dissociative electron attachment to gas-phase TiH2F yielding F⁻ and TiH2 | CCSD(T)//ωB97X-D3(BJ) (remark: not checked against measurements) | thermochemical threshold energy at 0 K 3.15 eV
gas-phase dissociative ionization e⁻ + SiBr(OMe) → Si(OMe) + Br⁺ + 2 e⁻ | ωB97M-V//ωB97X-D3(BJ) (remark: not checked against measurements) | thermochemical threshold energy at 0 K 15.68 eV
gas-phase dissociative electron attachment e⁻ + Mo(NtBu)2F2 → Mo(NtBu)F2 + NtBu⁻ | r²SCAN-D4//ωB97X-D3(BJ) (remark: not checked against measurements; the double hybrid and the other functionals disagree) | thermochemical threshold energy at 0 K 4.33 eV
gas-phase ion-pair formation e⁻ + Ru(CO)2(CNMe) → Ru(CO)(CNMe)⁻ + CO⁺ + e⁻, CNMe: methyl isocyanide | CCSD(T)//ωB97X-D3(BJ) (remark: not checked against measurements) | thermochemical threshold energy at 0 K 14.76 eV
gas-phase dissociative ionization e⁻ + GaMe3(PH3) → GaMe3 + PH3⁺ + 2 e⁻ | ωB97M-V//ωB97X-D3(BJ) (remark: not checked against measurements) | thermochemical threshold energy at 0 K 10.10 eV
gas-phase dissociative electron attachment e⁻ + TaF4(OtBu) → TaF4 + OtBu⁻ | ωB97M-V//ωB97X-D3(BJ) (remark: not checked against measurements) | thermochemical threshold energy at 0 K 3.00 eV
TiCl⁻ formation through loss of neutral NH2 in DEA to gaseous TiCl(NH2) | B2GP-PLYP-D3(BJ)//ωB97X-D3(BJ) (remark: not checked against measurements) | thermochemical threshold energy at 0 K 2.92 eV
S⁻ + CH⁺ ion-pair channel of gas-phase HCS under electron impact | B2GP-PLYP-D3(BJ)//ωB97X-D3(BJ) (remark: not checked against measurements) | thermochemical threshold energy at 0 K 14.76 eV
the gas-phase dissociative electron attachment e⁻ + tBu-dad → (CH3)3CNCH⁻ + (CH3)3CNCH, parent molecule: 1,4-di-tert-butyl-1,4-diazabutadiene | PBE0-D3(BJ)//ωB97X-D3(BJ) (remark: not checked against measurements) | thermochemical threshold energy at 0 K 3.36 eV
the gas-phase dissociative electron attachment e⁻ + ReBr → Re + Br⁻ | PBE0-D3(BJ)//ωB97X-D3(BJ) (remark: not checked against measurements; a ground state's spin is unsure) | thermochemical threshold energy at 0 K -0.37 eV
dissociative electron attachment to gas-phase MoOF yielding F⁻ and MoO | B2GP-PLYP-D3(BJ)//ωB97X-D3(BJ) (remark: not checked against measurements) | thermochemical threshold energy at 0 K 2.70 eV
gas-phase dissociative electron attachment e⁻ + Ru(C6H6)(cod) → Ru(cod)⁻ + C6H6, cod: 1,5-cyclooctadiene | B2GP-PLYP-D3(BJ)//ωB97X-D3(BJ) (remark: not checked against measurements) | thermochemical threshold energy at 0 K 2.73 eV
gas-phase DEA reaction CHI3 + e⁻ → CHI2⁻ + I | CCSD(T)//ωB97X-D3(BJ) (remark: not checked against measurements) | thermochemical threshold energy at 0 K -0.07 eV
the gas-phase dissociative electron attachment e⁻ + SnMe2F → SnMeF + CH3⁻ | r²SCAN-D4//ωB97X-D3(BJ) (remark: not checked against measurements) | thermochemical threshold energy at 0 K 1.40 eV
gas-phase dissociative ionization e⁻ + InMePh → InMe + Ph⁺ + 2 e⁻ | CCSD(T)//ωB97X-D3(BJ) (remark: not checked against measurements) | thermochemical threshold energy at 0 K 9.77 eV
the gas-phase ion-pair formation e⁻ + RhCp(PF3) → RhCp⁺ + PF3⁻ + e⁻ | PBE0-D3(BJ)//ωB97X-D3(BJ) (remark: not checked against measurements; a ground state's spin is unsure) | thermochemical threshold energy at 0 K 8.67 eV
gas-phase dissociative electron attachment e⁻ + BH(NEtMe) → BH + NEtMe⁻ | ωB97M-V//ωB97X-D3(BJ) (remark: not checked against measurements) | thermochemical threshold energy at 0 K 3.96 eV
gas-phase dissociative electron attachment e⁻ + GeH3(OtBu) → GeH2(OtBu) + H⁻ | B2GP-PLYP-D3(BJ)//ωB97X-D3(BJ) (remark: not checked against measurements) | thermochemical threshold energy at 0 K 2.92 eV
gas-phase dissociative electron attachment e⁻ + ZrCp(NMe2)2 → Zr(NMe2)2 + Cp⁻ | B2GP-PLYP-D3(BJ)//ωB97X-D3(BJ) (remark: not checked against measurements; a ground state's spin is unsure) | thermochemical threshold energy at 0 K 2.81 eV
gas-phase dissociative electron attachment e⁻ + AsMe2Ph → AsMe2⁻ + Ph | B2GP-PLYP-D3(BJ)//ωB97X-D3(BJ) (remark: not checked against measurements) | thermochemical threshold energy at 0 K 2.67 eV
Rh⁺ + H⁻ ion-pair channel in gas-phase electron–RhH collisions | r²SCAN-D4//ωB97X-D3(BJ) (remark: not checked against measurements; an atom's spin-orbit lowering may be too small) | thermochemical threshold energy at 0 K 9.97 eV
the gas-phase ion-pair formation e⁻ + MoCl(CO)3 → Mo(CO)3⁺ + Cl⁻ + e⁻ | PBE0-D3(BJ)//ωB97X-D3(BJ) (remark: not checked against measurements) | thermochemical threshold energy at 0 K 8.16 eV
gas-phase dissociative ionization e⁻ + SiMe2(NEt2) → SiMe2⁺ + NEt2 + 2 e⁻ | r²SCAN-D4//ωB97X-D3(BJ) (remark: not checked against measurements) | thermochemical threshold energy at 0 K 10.41 eV
gas-phase dissociative electron attachment e⁻ + In(allyl)Me → In(allyl) + CH3⁻ | B2GP-PLYP-D3(BJ)//ωB97X-D3(BJ) (remark: not checked against measurements; a structure keeps a stray imaginary mode) | thermochemical threshold energy at 0 K 0.76 eV